cubic LaIn3 (space group Pm-3m)
functional: PET-OMat-S (machine-learned potential)
formation energy: -0.51 eV/atom
measured: formation enthalpy -49.94 kcal/mol (AuCu3 type, 298 K, DTA)

2H-WSSe
functional: optB88-vdW
formation energy: -0.78 eV/atom

cubic BAs (space group F-43m)
functional: PBE
formation energy: -0.03 eV/atom

trigonal In2AuSb3 (space group P-3m1)
functional: PBE
formation energy: -0.02 eV/atom

orthorhombic Au2Bi2SnSb (space group Pmm2)
functional: PBE
formation energy: -0.01 eV/atom

orthorhombic Sr2EuAu8Sn3 (space group Pnnm)
functional: PBE+U
formation energy: -0.56 eV/atom

tetragonal LiPd2Tl (space group I4/mmm)
functional: PBE
formation energy: -0.40 eV/atom

In2Ga2As3F3 (space group R3)
functional: LDA
formation energy: -0.87 eV/atom

C11b Cr2Al
functional: r²SCAN
formation energy: 0.03 eV/atom
measured: formation enthalpy -32.7 kJ/mol (C11)

SnZn4O5 (space group R3m)
functional: PBE
formation energy: -1.29 eV/atom

cubic La4BiSb3 (space group Pm-3m)
functional: PBEsol
remark: doubtful: it includes the strain energy of another functional's geometry
formation energy: -1.19 eV/atom

orthorhombic Ba2SI2 (space group Ibam)
functional: PBE
formation energy: -1.96 eV/atom

rhombohedral ScInO3 (space group R-3)
functional: r²SCAN
formation energy: -2.82 eV/atom

PbCaF4 (space group R-3m)
functional: PET-MAD-S 1.6 (machine-learned potential)
formation energy: -3.41 eV/atom

trigonal HfSiCSn (space group P3m1)
functional: PBEsol
remark: doubtful: it includes the strain energy of another functional's geometry
formation energy: 0.50 eV/atom

orthorhombic CsSnClI2 (space group Pmmm)
functional: LAK
remark: doubtful: it includes the strain energy of another functional's geometry
formation energy: -1.32 eV/atom